Calculated properties

| Compound | Space group | Functional | Plasma frequency [eV] | Rms Fermi velocity [×10⁵ m/s] | Resistivity times mean free path [×10⁻¹⁶ Ω m²] | Lowest plasma frequency [eV] | Highest plasma frequency [eV] | Resistivity times mean free path along best axis [×10⁻¹⁶ Ω m²] |
|---|---|---|---|---|---|---|---|---|
| Rb2Ce2PuS6 | C2/m | r²SCAN+rVV10 | 0.20 | 0.17 | 241 | 0.02 | 0.32 | 108 |